Simulation summary

ωB97M-V//r²SCAN+rVV10 run on amorphous HfO2 with 6.7 OH per nm², reaction O-H* + InMe3 → O-InMe2* + CH4 (InMe3 = trimethylindium) at a full inhibitor layer of (dimethylamino)trimethylsilane (bound by SiMe3(NMe2) + H* → SiC3H9* + C2H7N; 2.5 per nm²), less one molecule per cell,, 1.19 nm² cell (remark: not checked against measurements; one patch of a glass that a learned potential made) finished: ΔE‡ relative to the separated reactants = -0.26 eV, barrier height measured from the adsorbed state = 1.06 eV, change in transition-state energy due to the inhibitor (inhibited − uninhibited, most favorable site on each) = 0.33 eV, reaction energy before product desorption, relative to the separated reactants = -1.06 eV, energy of the separated products relative to the separated reactants = -2.00 eV